Calculated properties

low-cristobalite aluminum phosphate (C222_1, No. 20)
functional: r²SCAN
remark: signs depend on the cell's orientation
SHG tensor component d14: 0.11 pm/V

La3ZnAlS7 (P6_3, No. 173)
functional: r²SCAN
remark: signs depend on the cell's orientation
SHG tensor component d33: 1.35 pm/V